Simulation summary

ZnGe4O9 (C2) was studied in HISS, where its electron effective mass equals 0.35 m_e. Within r²SCAN+D3(BJ), TaMoS3Se (P3m1) is found to have a volume of 19.3 Å³/atom.